Computed values

LAK on r²SCAN geometries gives an In atom (bonded to 6 O; 3.75 Å from the defect) at interstitial H (charge -1; as H on metal; nearest metals In at 1.8 Å, In at 2.3 Å, Ga at 3.2 Å, Zn at 3.5 Å and Ga at 3.5 Å) in low-density a-InGaZnO4 (ρ = 5.53 g/cm³) (remark: such values missed their lab check, which had only other elements; a learned potential made the glass; usually not the lowest form at this charge; the sign means little, as η is near 1) a quadrupole coupling constant C_Q of ¹¹⁵In of 209 MHz.